ZnGa2SiAs4(110) in I-42m, ZnSiAs2-terminated, with Ga2As2 beneath, from the bulk band edges by HSE06 → electron affinity (EA) 3.75 eV
double perovskite LiLa2SbO6(010), O-terminated, with O beneath, from the bulk band edges by r2SCAN → electron affinity (EA) 1.73 eV
ordered MgTe0.25Se0.5S0.25(100) in P-4m2, Mg2TeS-terminated, with Mg2Se2 beneath, from the bulk band edges by HSE06 → electron affinity (EA) 3.31 eV
InTa3O9(001) in P21/m, terminated by 2 O, with In beneath, from the bulk band edges by r2SCAN → electron affinity (EA) 4.11 eV
MnP4 in Cc, (010) surface, ending in 2 P over P, from the bulk band edges by r2SCAN → electron affinity (EA) 4.34 eV
X1-La2SiO5(10-2), O-terminated, with O and O beneath, from the bulk band edges by HSE06 → electron affinity (EA) 1.31 eV
ScIn(PO4)2(310) in I-4m2, terminated by O (out of InPO2), with O, O, ScP and O beneath, from the bulk band edges by HSE06 → electron affinity (EA) 3.40 eV
CaSnO3(010) in Pnma, O-terminated, with Sn beneath, from the bulk band edges by HSE06 → electron affinity (EA) 3.19 eV
VSbO4(101) in I41md, terminated by a half layer of O, with Sb beneath, from the bulk band edges by HSE06 → electron affinity (EA) 3.76 eV
BaGeF6(11-20) in R-3, F-terminated, with F and F beneath, from the bulk band edges by HSE06 → electron affinity (EA) 2.18 eV
MgHfO3(10-14) in R-3, terminated by a half layer of O, with 2 O and MgHf beneath, from the bulk band edges by r2SCAN → electron affinity (EA) 2.00 eV
C6H12Cl2GeSe2(010) in Cmc21, H-terminated, with GeCSe2 beneath, from the bulk band edges by r2SCAN+rVV10 → electron affinity (EA) 1.94 eV
tetradymite-type Bi2Te2Se in R-3m, (0001) surface, ending in Te over Bi, from the bulk band edges by r2SCAN+rVV10 → electron affinity (EA) 4.65 eV
GeAsSe(001) in Pnna, terminated by 2 Se, with 2 As beneath, from the bulk band edges by HSE06 → electron affinity (EA) 3.79 eV
Bi2Se3 in P21/m, (101) surface, ending in Bi2Se3 over Bi2Se3, from the bulk band edges by HSE06 → electron affinity (EA) 4.09 eV
BaLaCuO3(010) in Cmcm, Ba-terminated, with CuO2 beneath, from the bulk band edges by r2SCAN → electron affinity (EA) -0.03 eV